Calculations on Nb4VC5 in C2/m with DFT-r2SCAN yield a near-Fermi-level density of states (DOS, window half-width ≈ 0.4 eV) of 0.400 states/eV per atom.